With DFT-LDA, we obtain for an atomically thin sheet of germanium(II) selenide in R-3m (1 layer) a cleavage energy of 0.6 J/m².
Calculations on Y4HfTiIr2Si4 in I-42m with SOGGA (remark: doubtful: it includes the strain energy of another functional's geometry) yield an energy of formation of -0.9 eV per atom.